formula; symmetry; method; remark; result; expt.
1L-HfS2/1L-ZrS2; -; r2SCAN+rVV10; -; "binding energy 13.7 meV/Å²; spacing 3.31 Å; interface dipole -0.0228 eV"; -
orthorhombic Bi2S3 (100) on cubic Si (100), fit 3; -; r2SCAN+rVV10; -; "shortest distance across 2.13 Å; interface dipole -0.0105 eV"; -
cubic Ta (100) on cubic CaS (100), fit 2; -; r2SCAN+rVV10; this method failed a lab check: work of separation; work of separation 1.14 J/m²; -
orthorhombic SiSe2 (010)/rhombohedral RbSmO2 (10-14), fit 3; -; r2SCAN+rVV10 with HSE06 band edges; 4f levels left out; "valence offset (film less substrate) -0.983 eV; conduction offset (film less substrate) -3.21 eV"; -
rhombohedral Ba2NF (0001)/trigonal CaMg2Bi2 (0001); -; r2SCAN+rVV10 with HSE06 band edges; -; "valence offset (film less substrate) -1.03 eV; conduction offset (film less substrate) 0.235 eV"; -
cubic TiN (100) contact to cubic Si (110), fit 3; -; r2SCAN+rVV10 with HSE06 band edges; this method failed a lab check: a barrier's change between two metals on one substrate; "electron barrier 0.793 eV; hole barrier 0.323 eV"; TiN on Si: Schottky barrier for electrons 0.55 eV ((100) face, n-type, polycrystalline contact, I-V), Schottky barrier for holes 0.57 eV ((111) face, p-type, I-V)
hexagonal V2AlC (0001) on tetragonal CuGaS2 (110); -; r2SCAN+rVV10; -; "shortest distance across 2.28 Å; interface dipole 0.299 eV"; -
NdScSb; I4/mmm; r2SCAN; -; "density 6.24 g/cm³; energy above competing phases -51 meV/atom; states at Fermi level 0.88 per eV per atom"; -
orthorhombic NiB (010) on cubic BN (100); -; r2SCAN+rVV10; this method failed a lab check: work of separation; work of separation 1.67 J/m²; -
orthorhombic CaAg (001) contact to tetragonal InGaSb2 (100) [zincblende (110)]; -; r2SCAN+rVV10 with HSE06 band edges; this method failed a lab check: a barrier's change between two metals on one substrate; "electron barrier 0.0405 eV; hole barrier 0.0720 eV"; -
cubic MgSe (100) on orthorhombic Sr2Si (001); -; r2SCAN+rVV10; -; "work of separation 0.804 J/m²; shortest distance across 2.56 Å; interface dipole 0.577 eV"; -
Zn3Ag in contact with HfO2; -; r2SCAN; a learned potential made the glass; "work function of the parted electrode 4.17 eV; unrelaxed work of separation 0.779 J/m²"; -
Zn0.125Mg0.875S0.0625Se0.9375/Hg0.25Mg0.75S0.625Se0.375 heterojunction, coherently strained to (001)-oriented InP; -; HSE06 with spin–orbit coupling; -; "electron barrier from the first layer into the second -0.778 eV; hole barrier from the first layer into the second -0.116 eV; calculated first layer's gap 3.32 eV; calculated second layer's gap 2.43 eV"; -
orthorhombic BaTiO3 (100)/cubic KHgF3 (100); -; r2SCAN+rVV10 with HSE06 band edges; -; "valence offset (film less substrate) -0.120 eV; conduction offset (film less substrate) 1.23 eV"; -
cubic VN (100) contact to trigonal BaMg2Bi2 (0001); -; r2SCAN+rVV10 with HSE06 band edges; this method failed a lab check: a barrier's change between two metals on one substrate; electron barrier 0.633 eV; -
cubic Lu2O3 (100) on orthorhombic AlInN2 (010) [wurtzite (10-10)]; -; r2SCAN+rVV10; -; "work of separation 1.72 J/m²; shortest distance across 2.07 Å; interface dipole -1.34 eV"; -